Computed values

With PBEsol, we obtain for orthorhombic ordered Sn0.5Ge0.5N [Ima2, #46] an atomic volume of 13.8 A^3/atom.
With PBE+D3(BJ), we obtain for a neutral Te vacancy defect (next to 3 Sb and 3 Sn) in a sheet of SnBiSbTe4 (28-atom cell, from the pure elements) (remark: doubtful: it includes the strain energy of another functional's geometry) a defect formation energy of 2.10 eV.